Simulation summary

Calculations on Mo2WRh5 in No. 38 with rev-vdW-DF2 yield a formation enthalpy of -0.2 eV per atom. With HSE06, we obtain for Zr3ZnPtNiAl3 in No. 174 a calculated band gap of 0.0 eV. Calculations on MgHgZnSe3 in No. 156 with PBEsol yield a formation enthalpy of -0.7 eV per atom. With AM05, we obtain for SrRu2SiGe in I4mm an atomic volume of 18 A^3/atom. With LDA, we obtain for Zn2Hg2SeTe3 in P3m1 an isotropic shear modulus μ (Hill approximation) of 18.88 GPa, a VRH Young's modulus of 50.54 GPa, an elastic stiffness coefficient c11 of 76.82 GPa, an elastic stiffness coefficient c12 of 41.30 GPa, an elastic stiffness coefficient c13 of 33.99 GPa and an elastic stiffness coefficient c33 of 97.89 GPa. With r2SCAN, we obtain for In2AlGaSe6 in No. 1 a maximum distance from Al to its first-shell neighbors of 2.449 Å. Calculations on LaCu2GaGe in No. 107 with HSE06 (remark: without LO-TO splitting) yield a maximum zone-center phonon frequency (no LO-TO splitting) of 213 1/cm. With HSE06, we obtain for KLiCdO2 in No. 156 a calculated direct gap Eg,dir of 2.530 eV. Calculations on MnNi2Zn4 in No. 166 with MACE-MPA-0 (machine-learned potential) yield a bulk modulus of 91 GPa. Calculations on Ti4LiAg in P4/mmm with AM05 yield a near-Fermi-level density of states (DOS, window half-width ≈ 0.2 eV) of 0.810 states/eV per atom. Calculations on CsCaIrH6 in F-43m with r2SCAN+SOC yield an electron effective mass of 0.99 m₀. Calculations on Ga4AlAs3N2 in C2 with r2SCAN (remark: doubtful) yield a static εr of 14. Calculations on InAl3P4 in No. 38 with HSE06 yield a calculated direct gap Eg,dir of 2.185 eV. With HSE06, we obtain for Ba2Zn2SiGe in No. 187 (at the lattice parameters of Ba2Zn2SiSn) a wavenumber of the lowest-lying optical phonon at the Brillouin zone centre (negative if imaginary) of 59.95 1/cm. With PBEsol, we obtain for Rb2Cd2F4BrCl in No. 107 (external pressure of 2 GPa) a wavenumber of the lowest-lying optical phonon at the Brillouin zone centre (negative if imaginary) of 55.60 1/cm, an average electronic part of the relative permittivity of 2.909, a zero-frequency electronic refractive index (directional average) of 1.706 and an optical anisotropy Δn (ne − no) of 0.121. With PBEsol, we obtain for MnFeZn2 in No. 225 a near-Fermi-level density of states (DOS, window half-width ≈ 0.2 eV) of 0.690 states/eV per atom, a ⟨vF⟩ of 2.944 10⁵ m/s, a spin polarization near the Fermi level of -66.70 % and a max. atomic spin moment ms of 2.818 μ_B. Calculations on ZnAlPS in No. 160 with PET-MAD-S 1.6 (machine-learned potential) (remark: without LO-TO splitting) yield a maximum zone-center phonon frequency (no LO-TO splitting) of 454 1/cm. With r2SCAN+D3(BJ), we obtain for C6N4 (tetracyanoethylene) in No. 14 a wavenumber of the lowest-lying optical phonon at the Brillouin zone centre (negative if imaginary) of 40.76 1/cm. With HSE06, we obtain for IrSbAs in No. 14 a calculated direct gap Eg,dir of 1.338 eV. With r2SCAN+rVV10+SOC, we obtain for TiMo in No. 38 a near-Fermi-level density of states (DOS, window half-width ≈ 0.2 eV) of 1.012 states/eV per atom. With PBEsol, we obtain for BeCuAgSiS4 in I-4 an atomic volume of 17 A^3/atom. With HSE06, we obtain for AuSn in No. 191 (remark: doubtful: it relaxed to a cell whose proportions differ from the given one's by over 8%) a near-Fermi-level density of states (DOS, window half-width ≈ 0.2 eV) of 0.345 states/eV per atom. Calculations on MoTlOCl4 in No. 5 ((100) in-plane biaxial strain of +0.75%) with HSE06 yield a calculated band gap of 1.8 eV. Measurements on ZnTe (F-43m) find a band gap of 2.2 eV (cubic, 298 K). Calculations on ZnTe (zinc telluride) in No. 216 with HSE06 yield a calculated band gap of 2.1 eV.